Task: estimate the r2SCAN meta-GGA result for V5Zn2 (I4/mmm) (remark: metallic, and in good metals electrons carry most of the heat).
Answer: ratio of bulk to shear moduli (K/G) 2.20, longitudinal wave speed cL 5.66 km/s, shear-wave speed cs 3.01 km/s, mean sound speed 3.36 km/s, Debye temperature 416 K and glass limit of κ_lat 1.1 W m⁻¹ K⁻¹

Task: estimate the r2SCAN meta-GGA result for Ti3Ga2Al (Cmmm) (remark: metallic, and in good metals electrons carry most of the heat).
Answer: ratio of bulk to shear moduli (K/G) 1.56, longitudinal wave speed cL 6.51 km/s, shear-wave speed cs 3.82 km/s, mean sound speed 4.24 km/s, Debye temperature 505 K and glass limit of κ_lat 1.3 W m⁻¹ K⁻¹

Q: What does r2SCAN meta-GGA give for YPd2Ga (Pnma) (remark: metallic, and in good metals electrons carry most of the heat)?
A: The ratio of bulk to shear moduli (K/G) is 3.43, the longitudinal wave speed cL is 4.41 km/s, the shear-wave speed cs is 2.02 km/s, the mean sound speed is 2.28 km/s, the Debye temperature is 258 K and the glass limit of κ_lat is 0.68 W m⁻¹ K⁻¹.

Task: estimate the r2SCAN meta-GGA result for HoNi4Cd (F-43m) (remark: metallic, and in good metals electrons carry most of the heat).
Answer: ratio of bulk to shear moduli (K/G) 2.13, longitudinal wave speed cL 4.88 km/s, shear-wave speed cs 2.62 km/s, mean sound speed 2.93 km/s, Debye temperature 362 K and glass limit of κ_lat 0.97 W m⁻¹ K⁻¹